{"compound": "non-crystalline Ga₂O₃", "system": "Ga atom (bonded to 4 O; 3.03 Å from the defect) at interstitial H (charge -1; as H on metal; nearest metals Ga at 1.5 Å, Ga at 3.0 Å, Ga at 3.1 Å, Ga at 3.1 Å and Ga at 3.2 Å)", "method": "DFT (r2SCAN)", "remark": "such values missed their lab check; a learned potential made the glass; usually not the lowest form at this charge", "⁷¹Ga quadrupole coupling C_Q (eQV_zz/h) [MHz]": -26.0, "electric field gradient asymmetry parameter": 0.70}
{"compound": "non-crystalline Ga-Zn oxide of metal composition Ga:Zn = 1:1", "system": "Ga atom (bonded to 5 O; 2.60 Å from the defect) at interstitial H (charge +1; as a hydroxyl; nearest metals Zn at 2.4 Å, Zn at 2.4 Å, Zn at 2.5 Å, Ga at 2.6 Å and Ga at 2.7 Å)", "method": "LAK on r2SCAN geometries", "remark": "such values missed their lab check; a learned potential made the glass; includes a lasting rearrangement of the glass", "⁷¹Ga quadrupole coupling C_Q (eQV_zz/h) [MHz]": -16.7}